{"formula": "Yb(CH₃ON)₂(HCO₂)₃", "sg": "C2, No. 5", "xc": "r2SCAN meta-GGA", "N–H nearest-neighbor distance [Å]": 1.01, "H–C nearest-neighbor distance [Å]": 1.09, "C–O nearest-neighbor distance [Å]": 1.25, "Yb–O nearest-neighbor distance [Å]": 2.27}
{"formula": "C12H12CoN10O10S2", "sg": "P-1", "xc": "r²SCAN+rVV10", "mean atoms-in-molecules (AIM) basin volume for Co [Å3]": 9.3, "mean atoms-in-molecules (AIM) basin volume for C [Å3]": 10.1, "mean atoms-in-molecules (AIM) basin volume for O [Å3]": 16.3, "mean atoms-in-molecules (AIM) basin volume for N [Å3]": 10.9, "mean atoms-in-molecules (AIM) basin volume for H [Å3]": 5.2, "mean atoms-in-molecules (AIM) basin volume for S [Å3]": 4.5}
{"formula": "ZrIrSn", "sg": "P6̄2c, No. 190", "xc": "r2SCAN meta-GGA", "absorptive part ε2 of the interband dielectric function averaged from 800 to 2500 nm": 21}
{"formula": "Ba₂Cu₂As₃", "sg": "Cmcm, No. 63", "xc": "r²SCAN+rVV10", "reflectivity at 450 nm [%]": 39, "reflectivity at 550 nm [%]": 35, "reflectivity at 633 nm [%]": 35, "reflectivity at 650 nm [%]": 34}
{"formula": "Ti₂Nb₂VB₆", "sg": "Cmmm, No. 65", "xc": "r2SCAN meta-GGA", "Vzz(Ti) [×10²¹ V/m²]": -1.26, "ηQ(Ti)": 0.43, "Ti quadrupolar coupling magnitude [MHz]": 7.54, "highest zero-field quadrupole resonance frequency of the Ti nuclei [MHz]": 1.58, "Vzz(Nb) [×10²¹ V/m²]": -3.58, "ηQ(Nb)": 0.22}
{"formula": "Ti3Nb2Mo", "sg": "P21/m", "xc": "r2SCAN meta-GGA", "imaginary dielectric function ε2 (interband only) at 3 eV": 19, "imaginary dielectric function ε2 (interband only) at 5 eV": 11}
{"formula": "CrSnSe₃", "sg": "R3̄, No. 148", "xc": "r2SCAN meta-GGA", "relative change in magnetic moment per unit volumetric strain, (dM/M)/(dV/V)": 0.70, "bulk modulus of elasticity [GPa]": 63.7}
{"formula": "C6H6Li2O6", "sg": "C2/m", "xc": "r²SCAN+rVV10", "ΔE(VB1–VB2) [eV]": 0.09}